Calculated properties

When [Hg(H2O)6]²⁺ + SO4²⁻ = [Hg(SO4)(H2O)5] + H2O (aqueous) (ligand, in any protonation state: sulfate) is calculated with r2SCAN-D4/SMD//B3LYP-D4 with no outer waters (remark: the same calculation in ωB97M-V/SMD missed its lab check; the method's mean absolute error on like measurements is 8.8 log units), the log10 of the association constant at 25 °C is 12.2.